First-principles data

At the r2SCAN level, Pt at the Σ5 symmetric tilt grain boundary on the (210) plane with [001] tilt axis in fcc Ir (substituting on the most compressed Ir site, one solute atom per 0.83 nm²) (remark: this method missed its lab check) shows a segregation energy from a substitutional site in bulk Ir (negative if bound) of -0.06 eV.